We ran HSE06 + SOC on the junction between Al$_{0.25}$In$_{0.75}$As and In$_{0.3125}$Al$_{0.6875}$As$_{0.5}$Sb$_{0.5}$ (substrate: GaP$_{0.0625}$Sb$_{0.9375}$(001)) and found that its conduction band offset E$_c$(In0.3125Al0.6875As0.5Sb0.5) − E$_c$(Al0.25In0.75As) is 0.804 eV, its valence band offset E$_v$(Al0.25In0.75As) − E$_v$(In0.3125Al0.6875As0.5Sb0.5) is -0.166 eV, its calculated band gap of Al0.25In0.75As is 0.708 eV and its calculated band gap of In$_{0.3125}$Al$_{0.6875}$As$_{0.5}$Sb$_{0.5}$ is 1.347 eV.
When the MgCO$_3$(10$\bar{1}$4) (calcite type)/Cu(001) interface is calculated with r2SCAN+rVV10 with HSE06 band edges, the E$_c$ − E$_F$ at the interface is 2.58 eV.
When the junction between BiAlO3 and Ag0.5Na0.5SbO3 (substrate: Ag0.5Na0.5SbO3(001)) is calculated with a dielectric-dependent hybrid + SOC, the valence band offset E$_v$(BiAlO3) − E$_v$(Ag0.5Na0.5SbO3) is -0.137 eV, the calculated band gap of BiAlO$_3$ is 2.872 eV and the calculated band gap of Ag0.5Na0.5SbO3 is 1.638 eV.
When a TiAl(110)/InP(110) stack is calculated with r2SCAN+rVV10 (remark: this method failed a lab check: work of separation), the ideal work of separation (W$_{sep}$) is 1.96 J/m².
We ran r2SCAN+rVV10 on Pm-3m LaCd(100) on I4/mmm Pr2O2Te(102) and found that its shortest interatomic distance across the interface is 2.32 Å and its interfacial dipole is 1.01 eV.
When Mo(110)/InGaSb$_2$(100) [zincblende (110)] is calculated with r2SCAN+rVV10 with HSE06 band edges (remark: this method failed a lab check: a barrier's change between two metals on one substrate), the E$_c$ − E$_F$ at the interface is -0.23 eV and the E$_F$ − E$_v$ at the interface is 0.34 eV.
We ran r2SCAN+rVV10 with HSE06 band edges on P4/mmm FePt(100) on P63mc InN(10-10) (remark: this method failed a lab check: a barrier's change between two metals on one substrate) and found that its E$_c$ − E$_F$ at the interface is -0.46 eV and its E$_F$ − E$_v$ at the interface is 1.15 eV.
We ran r2SCAN+rVV10 on a V$_2$AlC(0001)/Zr$_2$N$_2$S(0001) stack (remark: this method failed a lab check: work of separation) and found that its ideal work of separation (W$_{sep}$) is 3.99 J/m².